Computed values

Q: What does DFT (PBEsol) give for ordered LaAuZn2In0.5Ga0.5 in C222, #21 (remark: doubtful: the cell and its end members may not have kept one structure)?
A: The energy of mixing from LaAuZn2In and LaAuZn2Ga in the I-4m2 structure is 0.022 meV/atom.